1. InScSe3 (P63/mmc), (11-20) surface, 8.6 Å film: DFT-PBE valence band maximum below the vacuum level 5.26 eV
2. titanium dioxide-II (Pbcn), (010) surface plane, 11.2 Å thick: DFT-PBE valence band maximum below the vacuum level 7.09 eV [measured: TiO2 (phase not stated): ionisation energy 7.3 eV]
3. corundum-type In2O3 (R-3c), (0001) surface, 4.9 Å film: DFT-PBE valence band maximum below the vacuum level 5.62 eV [measured: In2O3 (Ia-3): ionisation energy 8.15 eV]
4. rocksalt strontium sulfide, (001) surface plane, 17.7 Å thick: HSEsol valence band maximum below the vacuum level 5.23 eV
5. chalcopyrite silver indium telluride, (110) surface plane, 4.5 Å thick: DFT (r2SCAN) valence band maximum below the vacuum level 5.66 eV
6. zirconium dioxide (P4$_{2}$/nmc), (101) surface plane, 8.8 Å thick: HSE06@PBE valence band maximum below the vacuum level 7.98 eV
7. Al2TeSe, As substituting for Te in a sheet, 1 in 9: hybrid DFT (HSE06) (remark: doubtful) valence band maximum below the vacuum level 5.67 eV
8. Hf$_{3}$ZrS$_{4}$Se$_{4}$ (P3m1), nanosheet, 2 monolayers: DFT-PBEsol valence band maximum below the vacuum level 5.73 eV
9. SnGeBr2I2 (P2/m), sheet, 3 layers: rVV10 valence band maximum below the vacuum level 6.04 eV
10. CdHgSe2 (P3m1), (11-20) surface, 4.4 Å film: DFT-PBE valence band maximum below the vacuum level 5.71 eV
11. GaAlNP (R3m), (11-20) surface plane, 3.5 Å thick: DFT-PBE valence band maximum below the vacuum level 4.81 eV
12. In$_{4}$TeS$_{3}$, nanosheet: DFT-PBE (remark: doubtful) valence band maximum below the vacuum level 5.58 eV